Simulation summary

Within ωB97M-V//r2SCAN+rVV10, RuCp2 adsorbed on bare monoclinic ZrO2(001) (associative (non-dissociative) adsorption at 0.93 nm⁻²) (remark: not checked against measurements; the surface is metastable, as it has a lower form; a bond of the surface opens) is found to have an adsorption energy E_ads (negative = exothermic) of -1.38 eV.